Computed values

## BaLaCuS3 (Pnma, No. 62)
r2SCAN results
calculated largest eigenvalue gap in the neighborhood of the Fermi level: 1.277 eV
calculated occupied-unoccupied gap: 1.277 eV

## LiLa2FeO6 (R-3, No. 148)
HSE12 results
remark: not the ground state
calculated largest eigenvalue gap in the neighborhood of the Fermi level: 2.947 eV
calculated occupied-unoccupied gap: 2.947 eV
maximum local spin moment: 2.816 Bohr magnetons

## In5Ga3TeSe7 (Pm, No. 6), As on the Se site (site 1 of 7), 3.57% As-doped
HSE06+D3(BJ) results
calculated largest eigenvalue gap in the neighborhood of the Fermi level: 0.936 eV
calculated occupied-unoccupied gap: 0.000 eV

## Cd7HgSe7Te (Cm, No. 8), neutral Se monovacancy (site 6 of 7), 32 atoms per supercell
HSE06 results
calculated largest eigenvalue gap in the neighborhood of the Fermi level: 1.435 eV
calculated occupied-unoccupied gap: 1.435 eV